Computed values

- Ba₃Te₂Se (space group Immm): r²SCAN+rVV10 bulk/shear modulus ratio 1.73, longitudinal wave velocity 3.48 km s⁻¹, transverse acoustic velocity 1.99 km s⁻¹, Debye-averaged speed of sound 2.21 km s⁻¹, TD 191 K, minimum lattice thermal conductivity 0.35 W/m·K